Simulation summary

formula, symmetry, case, functional, result
SnCaSe₂, I4₁/amd, -, r²SCAN+rVV10, cell volume per atom 27 Å³/atom
cubic SrGeO₃, -, -, r²SCAN, calculated Kane energy parameter of the lowest vertical band-to-band transition 5.33 eV; calculated optical absorption edge minus bandgap 0.79 eV
Ba2BiSbO6, C2/m, -, r²SCAN, clamped-ion dielectric permittivity ε(∞) 4.90; lowest optical phonon frequency 44 cm^-1; max. Gamma-point phonon frequency (incl. LO/TO splitting) 684 cm^-1
Ga₂Rb₂As₂O₇, P3̄m1, gap: G0W0, the Bethe-Salpeter equation (on r²SCAN's bands), E_b^BSE (lowest singlet exciton) 1.446 eV; energy of the first bright exciton relative to the lowest singlet exciton 0.000 meV; offset above S_1 of the lowest singlet exciton that is not optically dark 0.000 meV; total oscillator strength of the lowest bright exciton 4.34 per nm³; oscillator strength of the first bright exciton along its strongest polarization direction 6.5 per nm³; E(S_1) − E(T_1) 918.3 meV